CaBi4Ti4O15 in Cmc21
functional: r2SCAN shifted to the HSE06 gap + spin-orbit coupling
long-wavelength limit of the optical refractive index n_∞: 2.37
high-frequency dielectric constant: 5.61
real part of the complex refractive index at 589 nm: 2.46
birefringence Δn at long wavelengths: 0.062
Δn at 589 nm: 0.074
constringence: 20

NaAuCl6 in C2/m
functional: r2SCAN+rVV10 shifted to the HSE06 gap
long-wavelength limit of the optical refractive index n_∞: 1.81
high-frequency dielectric constant: 3.27
real part of the complex refractive index at 589 nm: 1.88
birefringence Δn at long wavelengths: 0.405
Δn at 589 nm: 0.476
constringence: 14

KTl2TbCl6 in P21/c
functional: r2SCAN+rVV10
⟨q_Bader⟩(K): 0.86 e
⟨q_Bader⟩(Tl): 0.76 e
⟨q_Bader⟩(Tb): 2.13 e
⟨q_Bader⟩(Cl): -0.75 e

MgCuAl4 in Cmcm
functional: r2SCAN meta-GGA
bulk elastic modulus: 85 GPa

NiAs-type PtSb in P63/mmc
functional: r2SCAN meta-GGA
bulk elastic modulus: 137 GPa

Sc8As3Se4S in R-3m
functional: r2SCAN meta-GGA
Drude plasma frequency: 3.86 eV
RMS Fermi velocity: 5.12 ×10⁵ m/s
product of resistivity and mean free path: 18.1 ×10⁻¹⁶ Ω m²
plasma frequency along the direction where it is lowest: 3.31 eV
ω_p,max: 4.10 eV
resistivity–mean free path product along the best axis: 16.1 ×10⁻¹⁶ Ω m²

Pt2Cu3Au2 in C2/m
functional: r2SCAN meta-GGA
G-modulus: 44.1 GPa
Young's modulus (Y): 123 GPa
Poisson's ratio: 0.39
density ρ: 16 g/cc
inverse volume compressibility: 181 GPa
A_U: 1.3

α-ThSiO4
functional: r2SCAN shifted to the HSE06 gap
refractive index for 589 nm light polarised normal to the c axis: 1.81
refractive index n_c at 589 nm: 1.86
measured: refractive index 1.8 (tetragonal, at 589 nm, in the basal plane), refractive index 1.888 (thorite, single crystal, along c)

Sc2ZrGa3 in Cmmm
functional: r2SCAN meta-GGA
reflectance (λ = 450 nm): 53 %
reflectance (λ = 550 nm): 58 %
reflectance (λ = 633 nm): 59 %
reflectance (λ = 650 nm): 59 %

SrMg2(AsO4)2 in P-1
functional: r2SCAN meta-GGA
formation energy: -2.33 eV atom⁻¹

PmGdO2I2 in P4mm
functional: r2SCAN+rVV10
remark: 4f levels left out
theoretical E_g: 3.68 eV

Mg2Pt3O8 in R-3m
functional: r2SCAN + spin-orbit coupling
spin splitting of the valence band: 0.00 meV
coefficient α of the SOC-induced valence-band spin splitting: 0.00 eV Å
spin splitting of the conduction band: 0.00 meV
coefficient α of the linear-in-k spin splitting in the conduction band: 0.00 eV Å